[PBEsol] monoclinic (P21/c) HfO2 with Sc on 3.12% of the cation sites and Ta on 3.12% of the cation sites, stress-free, one quasi-random Hf30ScTaO64 cell (remark: not checked against measurements): shortest edge of the pseudocubic cell = 5.092 Å, middle edge of the pseudocubic cell = 5.169 Å, longest edge of the pseudocubic cell = 5.267 Å
[r2SCAN] Ag in No. 225, free-standing [111] NW (diameter 1.31 nm), longitudinal transport at 300 K, 55 atoms per period (remark: not checked against measurements; the k-mesh may miscount a channel): ballistic conductance = 8.33 G₀, ballistic conductance per cross-sectional area = 0.482 ×10¹⁵ S/m², ratio to the bulk's ballistic conductance per area = 0.558, ratio to the bulk's conductivity (at the same constant relaxation time) = 0.302
[CCSD(T)//ωB97X-D3(BJ)] F-loss channel forming RuF2(OH)⁻ in DEA to gaseous RuF3(OH) (remark: not checked against measurements; a ground state's spin is unsure): thermochemical threshold energy at 0 K = 0.98 eV
[HSE06 ΔSCF on r²SCAN geometries] amorphous mixed oxide of indium, gallium and zinc in the atomic proportions 1:2:1, O atom (neighbours Ga at 1.85 Å (which has 4 O), Ga at 1.87 Å (4 O), In at 2.14 Å (5 O)), defect-free quenched configuration #1 (remark: not checked against measurements; a learned potential made the glass): core-level O 1s binding-energy shift (relative to its element's mean in the defect-free film) = 0.68 eV
[B3LYP-D4/C-PCM] the fifth transition state in the aqueous cleavage of the Si-O bond of Si(CH2SiH3)(OH)2-OSiH3 (a cluster model of a low-k film or a silane's monolayer) by HF with H3O⁺, 3 further explicit waters, etchant at 1 mol/L, its parts already together, associative path; at this point: Si-O breaks: Si-O distance (bond to the leaving group) = 2.310 Å, magnitude of the imaginary frequency = 114 cm-1
[HSE06] F-for-O substitution in amorphous Ga-Zn oxide with 1 Ga to every 5 Zn, mean over 7 sites with 3 Zn around the defect's anion, Fermi level at the conduction band minimum, against ½F2 and ½O2 (remark: a learned potential made the glass; not checked against measurements; some of its traps are shallow in r2SCAN, and may ionise in a larger cell): formation energy (charge -1) = 0.10 eV
[HSE06-D3(BJ)//r²SCAN+rVV10] amorphous Al2O3 with 7.2 OH per nm², reaction OH* + triazole → C2H2N3* + H2O (triazole = 1,2,4-triazole), 1.11 nm² cell (remark: not checked against measurements; one patch of a glass that a learned potential made; other bonds change too; the slab has a lower form): reaction energy (from the separated reactants to the adsorbed products) = -0.64 eV, reaction energy (from the separated reactants to the separated products) = -0.07 eV, desorption energy of the gaseous product = 0.57 eV
[transition-state theory on r²SCAN+rVV10 (no better than guessing on published processes)] Cu(111) (clean) vs. a-SiO2 (4.1 OH nm⁻²), initial uptake of Hf(NO3)4 after the inhibitor butanethiol (100 Pa; a layer with a one-molecule gap in each cell wherever it stays), partial pressure of the precursor: 10 Pa (remark: this method missed its lab check on sticking probabilities; first steps on ideal surfaces, not a film's selectivity; one patch of a glass that a learned potential made; the limits are for a further step that takes 1 s or no time; the slab has a lower form; this approach missed its lab check on selectivity; uptake on Cu(111) is rough): lower limit of log10 of the uptake rate on Cu(111) over that on SiO2 (150 °C) = -13.9, upper limit of log10 of the uptake rate on Cu(111) over that on SiO2 (150 °C) = -12.1
[r²SCAN+rVV10] one Ni atom on free-standing monolayer 1H-MoS2 with three empty S columns about one ring, where it lands: Bader charge of Ni = -0.16 e, Hirshfeld moment of Ni = 0.57 μB, net spin moment = 2 μB, shortest Ni-Mo distance = 2.41 Å
[HSE06] monoclinic HfO2 in P21/c, vanadium (V, which isn't a vacancy) on Hf's site (remark: less sure for a partly filled d or f shell; the host's gap may be too narrow; this method missed its lab check): transition level above valence band (+1/0) = 1.60 eV, transition level below conduction band (+1/0) = 4.08 eV, transition level above valence band (0/-1) = 2.44 eV, transition level below conduction band (0/-1) = 3.25 eV, transition level above valence band (-1/-2) = 4.66 eV, transition level below conduction band (-1/-2) = 1.03 eV
[rev-vdW-DF2//r²SCAN+rVV10] bare Mo(110), HfCl4 adsorbed on a full inhibitor layer of butylphosphonic acid (bound by BuPO3H2 → PC4H10O3* + ½ H2; 5.9 per nm²), 1.54 nm² cell (remark: not checked against measurements): molecular adsorption energy (negative if bound) = -0.31 eV
[r²SCAN-D4//ωB97X-D3(BJ)] gas-phase dissociative ionization e⁻ + SnH3Et → SnH2Et⁺ + H + 2 e⁻ (remark: not checked against measurements): thermochemical threshold energy at 0 K = 10.20 eV
[r2SCAN] wurtzite AlN doped with 16.7% Sc on the cation sites, zero pressure, one Al40Sc8N48 SQS, single-domain state: piezoelectric constant d33 = 9.9 pm/V, piezoelectric constant d31 = -3.8 pm/V, piezoelectric constant d15 = -2.4 pm/V, piezoelectric constant d33,f of a clamped film (along c) = 6.71 pm/V
[CCSD(T)//ωB97X-D3(BJ)] gas-phase dissociative electron attachment e⁻ + GeH3(iPr) → GeH2(iPr)⁻ + H (remark: not checked against measurements): thermochemical threshold energy at 0 K = 2.08 eV
[r2SCAN] beta-Si3N4, substitutional rhodium on the silicon site, overall spin moment 1 μB when the defect charge is -4, 0 μB when it is -5 (remark: an unsure charge correction; such barriers missed their lab check, and real ones can be far lower): classical capture barrier from the configuration-coordinate curves (electron capture at charge -4) = 0.16 eV, Marcus capture barrier (electron capture at charge -4) = 0.15 eV
[PBEsol at r²SCAN's lattice] c-Si, complex formed by a platinum substitutional and a fluorine interstitial defect, -1 charge state, slightly distorted from Cs to C1 symmetry (remark: further local modes may be missing): bond length F-Si (at the defect, 64-site cell, one k-point) = 1.660 Å
[RPBE//rev-vdW-DF2] SiIOC(CH3)(CHC(CH3)(O))(a) → SiOC(CH3)(CHC(CH3)(O))(a) + I(a) on NiSi2 (111) with Si termination (remark: not checked against measurements): reaction energy (each species adsorbed separately) = -0.11 eV
[ωB97M-V/SMD//B3LYP-D4] intermediate in the aqueous cleavage of the In-P bond of InCl2(H2O)-PH2 (a cluster model of InP) by acid hydrolysis with H3O⁺, 3 further explicit waters, etchant at 1 mol/L, hydrolysis; at this point: with the bond whole and no new group other than water on the metal: In-P Wiberg bond order (bond to the leaving group) = 0.52, intrinsic atomic orbital charge on the central In = 1.23 e, intrinsic atomic orbital charge on the leaving P = 0.23 e
[r²SCAN+rVV10] hydroxylated wurtzite ZnO(0001) surface with a bridging OH density of 5.6 nm⁻², reaction O-H* + GaEt3 → O-GaEt2* + C2H6 (first ligand exchange), 1.08 nm² surface cell (remark: this method missed its lab check on barriers; the polar slab has an unscreened field): activation barrier (from an intermediate) = 0.99 eV, transition-state energy (relative to the separated reactants) = -1.02 eV, reverse barrier (from the adsorbed products) = 1.55 eV
[transition-state theory on rev-vdW-DF2//r²SCAN+rVV10] wz-CoO(0001) with 5.7 bridging OH nm⁻², as a model of the native oxide on cobalt, reaction [C2H3O2]* + HfCl4 → Cl* + [C2H3O2]HfCl3* at a full inhibitor layer of acetic acid (bound by AcOH + OH* → C2H3O2* + H2O; 5.7 per nm²), 1.40 nm² periodic slab, gas held at 10 Pa (remark: not checked against measurements; a higher saddle may lie on the way; an unconfirmed saddle; this method nearly closes the oxide's gap; with estimated vibrations): Arrhenius activation energy of the reaction from the adsorbed state (250 °C) = 0.40 eV, log10 of the rate constant of the reaction from the adsorbed state in s⁻¹ (250 °C) = 9.3, log10 of the forward rate per site in s⁻¹, ignoring the reverse reaction (250 °C) = -2.4
[r2SCAN] polar orthorhombic Hf0.5Zr0.5O2 (space group 29) with cation-site Mg at 6.25% and compensating O vacancies on 3.12% of the O sublattice, (001) thin film under 0% biaxial strain, one quasirandom Hf15Zr15Mg2O62 supercell (remark: not checked against measurements): mean static permittivity (at fixed strain) = 23.7, static permittivity normal to the film (at fixed strain) = 26.4, mean optical permittivity = 4.73, static permittivity along the long axis a (at fixed strain) = 20.1, static permittivity along b (at fixed strain) = 24.6, static permittivity along the polar axis c (at fixed strain) = 26.4
[HSE06] cubic Sc2O3 in Ia-3, interstitial F, with the pure elements as reservoirs (remark: a lower state may be missing; not checked against measurements): formation energy with Fermi level in mid gap = -2.32 eV, most stable charge with Fermi level in mid gap = -1 e, formation energy with Fermi level at valence band top (charge -1) = 0.54 eV
[r²SCAN+rVV10] cadmium-doped tetragonal Hf0.5Zr0.5O2 (space group P42/nmc) with Cd on 9.38% of its cation sites and compensating vacancies on 4.69% of its O sites, σ = 0, single SQS configuration, Zr15Hf14Cd3O61 (remark: this method missed its lab check; the polar phase is strongly distorted; a more distorted form of the stress-free polar phase is lower; the tetragonal cell is distorted, and is tetragonal only on average): energy relative to the polar Pca21 phase = -51.1 meV per formula unit
[r2SCAN] single H atom inserted into amorphous Cu50Zr50, most favorable site in a single supercell, 2.04, 2.08, 2.11 and 2.11 Å from nearby Zr atoms, zero-point energy not included (remark: this method missed its lab check on diffusion barriers; a learned potential made the glass): solution energy at the most stable site (per atom, from H2 gas) = -1.03 eV
[PBEsol on r²SCAN geometries] AlAs in No. 216, γ-line for a rigid shift of 1/2[1-10] on the (111) plane, shuffle-set slip, 10×10²⁰ valence-band holes per cubic centimeter (remark: not checked against measurements): unstable stacking fault energy (relaxed only along the normal) = 945 mJ/m²
[HSE06 + a hydrogenic model with r²SCAN's band mass] cubic InAs in No. 216, substitutional sulfur on the arsenic site (remark: spin-orbit coupling matters here, and is left out; this method missed its lab check): transition level above valence band (+1/0) = 0.43 eV, transition level below conduction band (+1/0) = 0.00 eV
[HSE06 on r²SCAN+rVV10 geometries] P42/nmc ZrO2 containing 6.25 cation% Sn and non-compensating O vacancies on 3.12% of the O sublattice, σ = 0, single SQS configuration, Zr30Sn2O62 (remark: the same calculation in r2SCAN+rVV10 missed its lab check): energy relative to the polar Pca21 phase = 9.9 meV per formula unit
[r²SCAN+rVV10] a free-standing (110) film of 8 cation layers cut from polar orthorhombic (Pca21) Hf0.5Zr0.5O2, polar axis c, Hf and Zr in alternate planes, with 4 H2O taken up on each face per 37 Å² cell (remark: not checked against measurements): mean cation Bader charge in cation layer 1 (counted from the surface, mean of both faces) = 2.69 e, mean cation Bader charge in cation layer 2 (counted from the surface, mean of both faces) = 2.67 e, mean cation Bader charge in cation layer 3 (counted from the surface, mean of both faces) = 2.68 e, mean cation Bader charge in cation layer 4 (counted from the surface, mean of both faces) = 2.67 e
[r2SCAN] cubic rocksalt (B1) AlN with zinc and molybdenum substituting 12.5% and 4.17% of the cations, respectively, σ = 0, single SQS configuration, Al40Zn6Mo2N48 (remark: the same calculation in r2SCAN+rVV10 missed its lab check): energy relative to the wurtzite phase = 348.7 meV per formula unit
[scalar-relativistic r²SCAN] pair of neutral Cl and Pd atoms in vacuum, lowest-energy electronic solution found, classical scattering integral over the repulsive part of the pair potential, Cl impact on Pd at rest, energy as E_lab (remark: not checked against measurements): nuclear stopping cross section (at 133 eV) = 186 eV Å², nuclear stopping cross section (at 400 eV) = 353 eV Å², nuclear stopping cross section (at 1333 eV) = 633 eV Å², nuclear stopping cross section (at 3999 eV) = 925 eV Å²
[transition-state theory on rev-vdW-DF2//r²SCAN+rVV10] clean (0001) surface of ruthenium, reaction RuO4 → RuO3* + O* at a full inhibitor layer of isopropanol (bound by iPrOH → C3H7O* + ½ H2; 3.8 per nm²), 1.57 nm² periodic slab, gas held at 10 Pa (remark: not checked against measurements; an upper limit; the inhibitors move aside, over an unknown barrier; with estimated vibrations): log10 of the net rate per site in s⁻¹, ignoring competing reactions (150 °C) = 4.3, log10 of the net rate per site in s⁻¹, ignoring competing reactions (250 °C) = 4.3, log10 of the net rate per site in s⁻¹, ignoring competing reactions (350 °C) = 4.2
[r²SCAN+rVV10 on rev-vdW-DF2 geometries] pristine (110) facet of Ta, ordered monolayer of the carboxylic acid C13H26O2 (R-COOH → RCOO* + ½ H2, R = dodecyl), 4.35 molecules per square nanometre, with 1 in the computational cell (remark: not checked against measurements): work function of the uncoated surface = 5.01 eV